Calculated properties

[MACE-MPA-0 (machine-learned potential)] Y2S2Te (I4/mmm, No. 139): min. optical phonon freq. at Γ (imag. as negative) = -81.52 cm-1
[DFT-r2SCAN] K2PdSe2 (Cmc21) (remark: doubtful): reciprocal of the direction-averaged inverse hole effective mass = 1.550 m_0
[r2SCAN0] MgZn7Te8 (I-42m): calculated E_gap = 3.19 eV
[DFT-HSE06] cotunnite HfO2 (Pnma, No. 62), +2% uniaxial strain along [010], other dimensions held: strong-absorption onset (α = 10 μm⁻¹) = 6.535 eV, reflectance R at λ = 589 nm = 14.35 %, n(589 nm) = 2.219, imaginary refractive index (589 nm) = 0.000, n(193 nm) = 2.897, imaginary refractive index (193 nm) = 0.105 [experiment: unstrained HfO2 (phase not stated): refractive index = 1.95 (infrared)]